CdPb$_{2}$Se$_{4}$Zn (Pmmm) was studied in DFT-PBEsol, where its V/N equals 24.6 Å3/atom.
C12Cl8N4S2 (C2/m) was studied in r2SCAN+D3(BJ), where its V/N equals 16.7 Å3/atom.
NbSe$_{8}$Ta$_{2}$W (Pmm2) (+4.5% biaxial strain in the (010) plane) was studied in r2SCAN+rVV10, where its V/N equals 23.6 Å3/atom.
Within DFT (LDA), Rb3SbSeTe3 (R3m) is found to have a V/N of 36.7 Å3/atom.
Within SCAN+rVV10, MgPb$_{4}$SeTe$_{4}$ (I4/mmm) is found to have a V/N of 31.9 Å3/atom.
Within MACE-MPA-0 (machine-learned potential), AgBi$_{2}$LaLi$_{2}$ (P$\bar{3}$m1) is found to have a V/N of 24.5 Å3/atom.
Within DFT (r2SCAN), H$_{2}$Np (Fm$\bar{3}$m) (+0.8% biaxial strain in the (001) plane) (remark: not the ground state) is found to have a V/N of 12.0 Å3/atom.
Ce$_{2}$MoO$_{6}$ (I$\bar{4}$2m) was studied in DFT-PBEsol, where its V/N equals 15.1 Å3/atom.
Within DFT (r2SCAN), Mg$_{2}$Mn$_{2}$S$_{3}$Se (Cm) (+1% uniaxial strain along [001]) is found to have a V/N of 23.0 Å3/atom.
Within DFT (LDA), LiBa2O6I (Fm-3m) is found to have a V/N of 13.2 Å3/atom.
As$_{2}$Cr (P$\bar{6}$m2) was studied in hybrid DFT (HSE06), where its V/N equals 16.5 Å3/atom.
Within DFT-PBEsol, WMg6 (Fm-3m) is found to have a V/N of 21.6 Å3/atom.
Within DFT (r2SCAN), MoNi$_{4}$Ti$_{3}$ (R$\bar{3}$m) is found to have a V/N of 13.3 Å3/atom.
GeMgSe$_{2}$ (P4/mmm) was studied in vdW-DF-cx, where its V/N equals 21.9 Å3/atom.
Within DFT-PBEsol, Ge6TeSe3S2 (P1) is found to have a V/N of 21.9 Å3/atom.
BiLa$_{2}$O$_{4}$Te$_{2}$Y (Amm2) (-1% uniaxial strain along [010]) was studied in DFT (r2SCAN), where its V/N equals 21.0 Å3/atom.
Within r2SCAN-L, BaFeO$_{6}$Rh (P312) (at 1.5 GPa) (remark: doubtful) is found to have a V/N of 13.9 Å3/atom.
Cr3Si-type AlMo$_{3}$ was studied in SG4, where its V/N equals 14.9 Å3/atom.
Within DFT (r2SCAN), Co$_{3}$IrTaTi (R3m) is found to have a V/N of 13.5 Å3/atom.
CdO$_{8}$SnZn$_{5}$ (Immm) was studied in hybrid DFT (HSE06), where its V/N equals 11.3 Å3/atom.
AuCaIn$_{4}$IrSr (P1) (+1% biaxial strain in the (001) plane) was studied in DFT-PBEsol, where its V/N equals 23.5 Å3/atom.
Within DFT-PBEsol, Mo$_{4}$Ru$_{3}$ (I4/mmm) is found to have a V/N of 14.7 Å3/atom.
Within PET-OMAD-S (machine-learned potential), Ca$_{2}$P$_{4}$SiSn (I$\bar{4}$) is found to have a V/N of 23.3 Å3/atom.
Within DFT (LDA), C$_{2}$CaO$_{6}$Pb (R$\bar{3}$) is found to have a V/N of 12.7 Å3/atom.